Simulation summary

compound; case; method; e²Qq/h (¹⁴N) [MHz]; Voronoi spin population of the atom [electrons]
w-aluminium nitride; Re_{Al} center, charge -1, spin 5/2, about C3v symmetry, nucleus: N with 4 Al at 1.89 to 1.90 Å, 3.26 Å from the atom with the most spin; r2SCAN on HSE06 geometries; -0.09; 0.025
wurtzite gallium(III) nitride; N_{i}–Sc_{Ga} pair, charge 0, spin 1/2, about C1 symmetry, nucleus: N with 1 N at 1.34 Å, 2 Ga at 1.92 to 1.95 Å and 1 Sc at 2.16 Å, part of the defect, 1.34 Å from the atom with the most spin; r2SCAN on HSE06 geometries; -3.78; 0.215